First-principles data

crystal & case & theory & ¹³C isotropic hyperfine parameter a_iso [MHz] & b(¹³C) (where A∥ = a + 2b) [MHz] & net spin within the atom's Voronoi cell [electrons] \\
\hline
4H-SiC & pair made of a vanadium atom occupying a silicon lattice site and the carbon vacancy, 4H polytype, charge +1, spin 1, on the hexagonal site of C and the hexagonal site of Si, about C3v symmetry, nucleus: C with 3 Si at 1.86 to 1.89 Å and 1 V at 2.01 Å, 2.01 Å from the atom with the most spin, mean of 3 alike & PBEsol on HSE06 geometries & -10.2 & 0.08 & -0.013 \\